Simulation summary

[hybrid DFT (HSE06)] ordered Hf0.5Zr0.5O2 (Pc, No. 7), titanium atom occupying a hafnium lattice site paired with a lanthanum atom occupying a hafnium lattice site, polar orthorhombic phase, Hf and Zr in alternate (001) planes, charge 0, spin 1/2, about C1 symmetry, nucleus: Zr with 7 O at 2.03 to 2.29 Å, 2.26 Å from the atom with the most spin (remark: hardly checked against measurements for such a metal; a lower, rearranged state exists; the isotropic part lacks core polarization): Zr-91 spin-dipolar hyperfine constant A_dip (A∥ = A_iso + 2A_dip) = -0.40 MHz
[r2SCAN on HSE06 geometries] monoclinic ZrO2, carbon atom occupying an oxygen lattice site paired with an aluminum atom occupying a zirconium lattice site, charge +2, spin 1/2, on the O site with 3 Zr at a mean 2.09 Å, about C1 symmetry, nucleus: Zr with 7 O at 2.08 to 2.30 Å, 3.21 Å from the atom with the most spin (remark: the isotropic part lacks core polarization; in a test radical the isotropic part was over 25% off the all-electron value): Zr-91 spin-dipolar hyperfine constant A_dip (A∥ = A_iso + 2A_dip) = -2.32 MHz